HSE06@PBE gives BaPbHf2O6 in Pmm2 a calculated band gap of 4.98 eV. HSE06@PBE gives GaAl2PAs2 in Imm2 a calculated band gap of 2.16 eV. PBE0@PBE predicts that ordered Ga0.5Al0.5Sb in P3m1 ([11-20] axis strained uniaxially by -0.75%) has a calculated band gap of 1.58 eV. PBE predicts that ordered AlP0.5Sb0.5 in Ima2 has a calculated band gap of 0.29 eV. LAK predicts that GdVO4 in I41/amd (+2% biaxial strain in the (110) plane) has a calculated band gap of 3.24 eV. r2SCAN predicts that cesium bismuth molybdate in P-3m1 has a calculated band gap of 3.88 eV. r2SCAN+rVV10 predicts that Ti3IrSi4 in Pm ((001) plane strained biaxially by +1.6%) has a calculated band gap of 0.00 eV. LDA gives Hf3Zr2C2N3 in Cm a calculated band gap of 0.00 eV. PW91 gives Ta2Nb3N5 in P-6m2 (-2.25% biaxial strain in the (0001) plane) a calculated band gap of 0.00 eV. HSE06 predicts that ordered Ge1.5Sn1.5N4 in P-6 has a calculated band gap of 1.83 eV. HSE06 gives ordered LiTa0.5Nb0.5O3 in R3 a calculated band gap of 4.98 eV. B3PW91 predicts that half-Heusler HfPdSn in F-43m has a calculated band gap of 1.16 eV. HSE06@PBE gives rock-salt MgSe in Fm-3m (+2.4% biaxial strain in the (111) plane) a calculated band gap of 2.40 eV. In the lab, unstrained MgSe (zinc blende, F-43m) shows a band gap of 4.05 eV (300 K). PBE0@PBE gives wurtzite cadmium sulfide in P63mc a calculated band gap of 2.83 eV. In experiments on it, the band gap is 2.42 eV (hexagonal). r2SCAN gives PbSi5C3Ge3 in P3m1 (at 8 GPa) a calculated band gap of 0.00 eV. HSE06@PBE gives a sheet of BiSbTe3 a calculated band gap of 1.14 eV.